crystal & symmetry & case & method & remark & result \\
\hline
amorphous indium gallium zinc oxide with an atomic ratio of In:Ga:Zn = 3:1:1 & - & O atom (bonded to 2 In and 1 Ga; 3.01 Å from the defect) at an O vacancy holding one H (charge +1; as H on metal; the missing O was bonded to 2 In and 2 Zn; nearest metals Zn at 1.9 Å, Zn at 1.9 Å, In at 2.1 Å, In at 2.5 Å and Zn at 3.7 Å) & r2SCAN meta-GGA & not checked against measurements; a learned potential made the glass; without the cell's charged background, about 0.2 eV higher per unit of positive charge; with the core hole its sign may differ & O 1s BE shift (initial state only) vs. mean O BE of the defect-free film 0.18 eV; O 1s BE shift (initial state only, same atom, defective minus pristine) -0.03 eV \\
4-atom Nb cluster on β-Si$_3$N$_4$(10$\bar{1}$0) with 4.5 NH$_2$ and 4.5 NH per nm² & - & unreacted with the surface & HSE06+D3(BJ)//r2SCAN+rVV10 & the same calculation in r2SCAN+rVV10 missed its lab check; may include a change of the surface itself; rests on an intact structure that is metastable against reacting with the surface; the flat form isn't level & ΔE(upright or heaped − flat-lying) -0.45 eV \\
GaSb (gallium antimonide) & F$\bar{4}$3m & in biaxial tension in (110), equal strains in the plane, free along its normal & r2SCAN meta-GGA & - & energy relative to the unstrained crystal at 0.8% in-plane biaxial strain 1.3 meV/atom; energy relative to the unstrained crystal at 2% in-plane biaxial strain 8.2 meV/atom; energy relative to the unstrained crystal at 4% in-plane biaxial strain 31.6 meV/atom; energy relative to the unstrained crystal at 6% in-plane biaxial strain 68.2 meV/atom; energy relative to the unstrained crystal at 8% in-plane biaxial strain 115.8 meV/atom; energy relative to the unstrained crystal at 10% in-plane biaxial strain 172.5 meV/atom \\
germanium dangling bond with two Si back-bonds and one Ge back-bond near the SiO$_2$/Si$_{0.25}$Ge$_{0.75}$(001) interface, Si$_{0.25}$Ge$_{0.75}$ relaxed & - & 1.4 Å into the Si0.25Ge0.75 from interface 1, total charge 0, reaction: Ge-H → bare Ge + H in a nearby bond & HISS & one path at one site in one model; more than one step, with one saddle converged; the same calculation in HSE06 missed its lab check & forward activation energy 2.50 eV; activation energy of the reverse reaction 0.77 eV \\
ZrCp2Cl2 adsorbed on Al-terminated D023-ZrAl3(110) & - & - & detailed balance with unit sticking on r2SCAN+rVV10//rev-vdW-DF2 & the same calculation in rev-vdW-DF2 missed its lab check on binding energies & log10 k$_{des}$ (s⁻¹) at 200 °C 6.9; log10 k$_{des}$ (s⁻¹) at 300 °C 8.7; log10 k$_{des}$ (s⁻¹) at 400 °C 9.9 \\
rutile TiO$_2$ with 2 Y_Ti and 1 V_O per 8-f.u. cell & - & lowest arrangement found, (101) film clamped to the lattice of RuO2, space group P1, the ideal rutile cell's axes & DFT (PBEsol) & not checked against measurements; the rutile cell is partly reconstructed; the film keeps a shear from its dopants' order & unit cell parameter a 4.644 Å; unit-cell edge length b 4.475 Å; unit cell parameter c 3.213 Å \\
Ta (tantalum) & Im$\bar{3}$m & oxygen interstitial at a 71° mixed dislocation with Burgers vector b = 1/2⟨111⟩, Burgers vector 1/2⟨111⟩, line along ⟨111⟩, glide plane (110), one defect per 8.5 Å of line & RPBE on PBEsol geometries & the same calculation in r2SCAN missed its lab check & binding energy to the dislocation (positive = attractive) 0.24 eV \\
gaseous SiCl2(NMe3) & - & name: dichloro(trimethylamine)silicon & binary-encounter-Bethe (BEB) theory on G0W0 levels//ωB97X-D3(BJ) & not checked against measurements & position of the maximum in the electron ionisation cross-section 68 eV \\